The reaction Ga(CH3)3(g) + H* → Ga(CH3)2* + CH4(g) (exchange with a surface group; the two bonds swap partners) at a surface Ge atom next to Si on Si(001)-(2×1):H (2.36 nm² cell) was studied in r2SCAN+rVV10, where its final length of the Ga-Ge bond formed in the reaction equals 2.44 Å.